| compound | space group | system | functional | work function [eV] |
|---|---|---|---|---|
| Nb6Mo5Rh | Immm | (001) surface, 20.3 Å film | PBEsol | 4.7 |